Task: estimate the DFT-PBE result for V5W5Si6 [Cm].
Answer: formation energy -0.4 eV/atom